Simulation summary

Compound, System, Functional, Remark, "O 1s binding energy (referenced to the vacuum level of the adsorbate-free surface, calibrated to one measured line) [eV]", Binding energy offset of the oxygen 1s photoemission peak from the substrate's own peak [eV]
dehydrated amorphous SiO2 surface exposing strained silicon atoms and bearing 1.4 free OH groups per square nanometer, "O atom (bonded to C; one of 2 alike) of intact adsorbed CoCp(CO)2, surface concentration Γ = 0.69 nm⁻²", PBEsol ΔSCF on r²SCAN+rVV10 geometries, "its lab check passed, but had no case like this; one small patch, and a learned potential made the glass; the surface is metastable, as it has a lower form; at best metastable, as a reacted form is lower", 540.05, 1.88